Calculated properties

With PBEsol, we obtain for WRu4Ir (space group #38) (uniaxial strain ε = -3.6% along [100]) a density of states within about 0.2 eV of the Fermi level of 0.800 states/eV per atom, an energy relative to the unstrained cell of 32.94 meV/atom and a uniaxial stress, positive in tension of -21.26 GPa.
Calculations on tetragonal ZrH2 with PBEsol yield a density of states within about 0.2 eV of the Fermi level of 0.193 states/eV per atom and a mean Fermi velocity of 4.547 10⁵ m/s.
With AM05, we obtain for Ti2CoCu (space group #99) a density of states within about 0.2 eV of the Fermi level of 1.097 states/eV per atom, a mean Fermi velocity of 1.924 10⁵ m/s, a spin polarisation near the Fermi level of -16.36 % and a largest spin moment on one atom of 0.408 μB.
With r²SCAN+rVV10, we obtain for CsCl-type LaAg (space group #221) a density of states within about 0.2 eV of the Fermi level of 0.860 states/eV per atom and a mean Fermi velocity of 5.297 10⁵ m/s.
With PBE, we obtain for PrNi2Si2 (space group #139) (remark: doubtful) a density of states within about 0.2 eV of the Fermi level of 1.383 states/eV per atom and a spin polarisation near the Fermi level of 47.60 %.
Calculations on TaGeC2 (space group #186) with LDA yield a density of states within about 0.2 eV of the Fermi level of 0.295 states/eV per atom, a shear modulus (Hill average) of 90.16 GPa, a Young's modulus (Hill average) of 233.3 GPa, an elastic constant C11 of 356.7 GPa, an elastic constant C12 of 111.8 GPa and an elastic constant C13 of 101.5 GPa.
With LDA, we obtain for a sheet of SnSSe (in the MoSSe lattice) a density of states within about 0.2 eV of the Fermi level of 0.619 states/eV per atom.
With r2SCAN, we obtain for Bi2RuAlO6 (space group #148) a density of states within about 0.2 eV of the Fermi level of 0.402 states/eV per atom, a spin polarisation near the Fermi level of -99.86 % and a largest spin moment on one atom of 0.767 μB.
Calculations on RhPtPb4 (space group #97) (+2.25% [001]/[110] shear strain) with r2SCAN yield a density of states within about 0.2 eV of the Fermi level of 0.536 states/eV per atom.
Calculations on MgCu2-type ThRu2 with PBEsol (remark: doubtful: the average over energy may be far from the value at the Fermi level itself, and can even change the other way) yield a density of states within about 0.2 eV of the Fermi level of 1.199 states/eV per atom.
Calculations on VWO5 (space group #107) with PBE yield a density of states within about 0.2 eV of the Fermi level of 0.322 states/eV per atom.
Calculations on Mg3Li2Au (space group P-3m1) (+1.5% biaxial strain in the (10-10) plane) with LAK yield a density of states within about 0.2 eV of the Fermi level of 0.311 states/eV per atom.